First-principles data

compound	space group	system	method	result
RbLaSiO$_{4}$	Pnma	-	hybrid DFT (HSE06)	computed E$_{g}$^dir 6.41 eV
AlRuO$_{4}$	Cmmm	-	DFT (r2SCAN)	mass per unit volume 5.44 g cm⁻³; formation energy with respect to competing phases 26 meV per atom; E$_{coh}$ 5.51 eV per atom
CoNi5Ge3	P63/mcm	(0001) surface	DFT (r2SCAN)	surface energy 1.51 J/m^2
Al$_{4}$Sb$_{3}$As (210) surface	Pmn2$_{1}$	-	r²SCAN+rVV10	surface energy 0.70 J/m^2
CsSc$_{8}$Te$_{10}$	Pmm2	-	DFT (r2SCAN)	elastic shear modulus 18 GPa; E 45 GPa
Ca6BeTh6F30	R-3	-	r²SCAN+rVV10	atomic volume 13.7 Å³/atom
Co$_{16}$Ni$_{13}$	I-43m	-	DFT (r2SCAN)	compression modulus 210 GPa
Ti$_{2}$CoRu$_{2}$Si	P-3m1	-	DFT (r2SCAN)	E$_{form}$ -0.73 eV per atom